Calculated properties

C4H2ClF6N3O [P-1, No. 2] / r2SCAN with spin–orbit coupling / valence-band spin-splitting energy 0.00 meV / valence-band spin-splitting strength α_v 0.00 eV Å / CB spin splitting 0.00 meV / spin-splitting parameter α of the conduction band 0.00 eV Å
barium calcium magnesium selenide (BaCa2MgSe4) [Cmcm, No. 63] / r2SCAN with spin–orbit coupling / valence-band spin-splitting energy 0.00 meV / valence-band spin-splitting strength α_v 0.00 eV Å / CB spin splitting 0.00 meV / spin-splitting parameter α of the conduction band 0.00 eV Å
Rb2SnI3Br [Immm, No. 71] / r2SCAN with spin–orbit coupling / valence-band spin-splitting energy 0.00 meV / valence-band spin-splitting strength α_v 0.00 eV Å / CB spin splitting 0.00 meV / spin-splitting parameter α of the conduction band 0.00 eV Å
ScNbRh2Bi2 intermetallic [Pmn21, No. 31] / r2SCAN with spin–orbit coupling / valence-band spin-splitting energy 14 meV / valence-band spin-splitting strength α_v 0.49 eV Å / CB spin splitting 60 meV / spin-splitting parameter α of the conduction band 0.70 eV Å
C16H10N4O4 [P-1] / r2SCAN with spin–orbit coupling / valence-band spin-splitting energy 0.00 meV / valence-band spin-splitting strength α_v 0.00 eV Å / CB spin splitting 0.00 meV / spin-splitting parameter α of the conduction band 0.00 eV Å
Zn3I2Cl4 [P-4m2, No. 115] / r2SCAN with spin–orbit coupling / valence-band spin-splitting energy 0.00 meV / valence-band spin-splitting strength α_v 0.12 eV Å / CB spin splitting 0.00 meV
francium potassium fluoride (FrK4F5) [C2/m, No. 12] / r2SCAN with spin–orbit coupling / valence-band spin-splitting energy 0.00 meV / valence-band spin-splitting strength α_v 0.00 eV Å / CB spin splitting 0.00 meV / spin-splitting parameter α of the conduction band 0.00 eV Å
C8H10KNO6S [P-1, No. 2] / r2SCAN with spin–orbit coupling / valence-band spin-splitting energy 0.00 meV / valence-band spin-splitting strength α_v 0.00 eV Å / CB spin splitting 0.00 meV / spin-splitting parameter α of the conduction band 0.00 eV Å
FrAuSe2 [P4/mbm] / r2SCAN with spin–orbit coupling / valence-band spin-splitting energy 0.00 meV / valence-band spin-splitting strength α_v 0.00 eV Å / CB spin splitting 0.00 meV / spin-splitting parameter α of the conduction band 0.00 eV Å
sodium magnesium hafnium oxide (Na2MgHfO4) [P2/m, No. 10] / r2SCAN with spin–orbit coupling / valence-band spin-splitting energy 0.00 meV / valence-band spin-splitting strength α_v 0.00 eV Å / CB spin splitting 0.00 meV / spin-splitting parameter α of the conduction band 0.00 eV Å
C15H20O2 [Cc, No. 9] / r2SCAN with spin–orbit coupling / valence-band spin-splitting energy 0.00 meV / CB spin splitting 0.00 meV
strontium zirconium selenide (Sr2ZrSe4) [Pbam, No. 55] / r2SCAN with spin–orbit coupling / valence-band spin-splitting energy 0.00 meV / valence-band spin-splitting strength α_v 0.00 eV Å / CB spin splitting 0.00 meV / spin-splitting parameter α of the conduction band 0.00 eV Å
Na2HPO4 (sodium phosphate dibasic) [P21, No. 4] / r2SCAN with spin–orbit coupling / valence-band spin-splitting energy 0.00 meV / CB spin splitting 0.00 meV
C12H8N2O4S2 [C2/c] / r2SCAN with spin–orbit coupling / valence-band spin-splitting energy 0.00 meV / valence-band spin-splitting strength α_v 0.00 eV Å / CB spin splitting 0.00 meV / spin-splitting parameter α of the conduction band 0.00 eV Å
CsKCaBr4 [I4mm] / r2SCAN with spin–orbit coupling / valence-band spin-splitting energy 5 meV / valence-band spin-splitting strength α_v 0.07 eV Å / CB spin splitting 0.00 meV
RbCaH3 [Pm-3m] / r2SCAN with spin–orbit coupling / valence-band spin-splitting energy 0.00 meV / valence-band spin-splitting strength α_v 0.00 eV Å / CB spin splitting 0.00 meV / spin-splitting parameter α of the conduction band 0.00 eV Å
RaCaSn intermetallic [Pnma, No. 62] / r2SCAN with spin–orbit coupling / valence-band spin-splitting energy 0.00 meV / valence-band spin-splitting strength α_v 0.00 eV Å / CB spin splitting 0.00 meV / spin-splitting parameter α of the conduction band 0.00 eV Å
Cs3TlSe3 [C2/m] / r2SCAN with spin–orbit coupling / valence-band spin-splitting energy 0.00 meV / valence-band spin-splitting strength α_v 0.00 eV Å / CB spin splitting 0.00 meV / spin-splitting parameter α of the conduction band 0.00 eV Å
K2LiLuAs2 [Ibam] / r2SCAN with spin–orbit coupling / valence-band spin-splitting energy 0.00 meV / valence-band spin-splitting strength α_v 0.00 eV Å / CB spin splitting 0.00 meV / spin-splitting parameter α of the conduction band 0.00 eV Å
Rb2GaBS4 [Fddd, No. 70] / r2SCAN with spin–orbit coupling / valence-band spin-splitting energy 0.00 meV / valence-band spin-splitting strength α_v 0.00 eV Å / CB spin splitting 0.00 meV / spin-splitting parameter α of the conduction band 0.00 eV Å
PbSnS2 [Pmc21] / r2SCAN with spin–orbit coupling / valence-band spin-splitting energy 0.00 meV / valence-band spin-splitting strength α_v 0.06 eV Å / CB spin splitting 480 meV
Ca3GeBr8 [R-3m, No. 166] / r2SCAN with spin–orbit coupling / valence-band spin-splitting energy 0.00 meV / valence-band spin-splitting strength α_v 0.00 eV Å / CB spin splitting 0.00 meV / spin-splitting parameter α of the conduction band 0.00 eV Å
Cs2Mg2SbAs [P4mm, No. 99] / r2SCAN with spin–orbit coupling / valence-band spin-splitting energy 0.00 meV / CB spin splitting 0.00 meV
orthorhombic hexachloroethane / r2SCAN with spin–orbit coupling / valence-band spin-splitting energy 0.00 meV / valence-band spin-splitting strength α_v 0.00 eV Å / CB spin splitting 0.00 meV / spin-splitting parameter α of the conduction band 0.00 eV Å